First-principles data

r2SCAN ΔSCF on r2SCAN+rVV10 geometries gives a surface Ir atom (bonded to 9 Ir, and to O of the adsorbate; 0.1 Å above the adsorbate-free surface's top heavy atom) beside reacted MoOCl4 (split into Cl3MoO (on Ir) and Cl (on Ir)) on bare (111)-oriented iridium surface (coverage 0.98 per nm²) (remark: its lab check passed, but had no case like this; other products may be lower) an Ir 4f7/2 BE (vs. E_F, one-point calibration to experiment) of 60.75 eV, an Ir 4f7/2 binding energy shift relative to the substrate peak of -0.06 eV, an initial-state contribution to the Ir 4f7/2 core-level shift relative to the substrate peak of -0.10 eV and a relaxation contribution to the Ir 4f7/2 chemical shift with respect to the substrate peak of 0.04 eV.